DFT results

formula	space group	system	method	electronic density of states near the Fermi level (within about 0.4 eV) [states/eV per atom]
Mg2Zr4CN	P-3m1	neutral Mg interstitial, 32-atom cell	DFT-PBEsol	0.635
Sn₂NiAuPd	#156	Pb dopant on a Sn site (next to 3 Ni and 3 Pd), substituted fraction x = 1/12	DFT-HSE06	0.268
Hf6PdIn2	P-62m	neutral In vacancy, 27-atom cell	HSE12s	0.697
Bi₃Mg₄	#220	neutral Bi self-interstitial, 28-site supercell	DFT-r2SCAN	0.335
InRu₃Sc₄	#123	-	r2SCAN+rVV10	0.494
ZnNi₄Sc	#216	neutral antisite Zn on the Ni sublattice, 24-site supercell	mBEEF	0.633
Ga₃Zn₂Ca	#191	In dopant on a Zn site, substituted fraction x = 1/12	DFT-r2SCAN	0.330
Rh₂LaP₂	#69	-	DFT-PBEsol	0.391